Q: What does HISS give for the (100) surface of MgCd4Se5 (space group I-4) (4.8 Å film)?
A: The theoretical band gap is 2.72 eV.

Task: estimate the GW (G₀W₀@HSE06) result for Cu2Al2S3Te (space group C2).
Answer: theoretical band gap 2.40 eV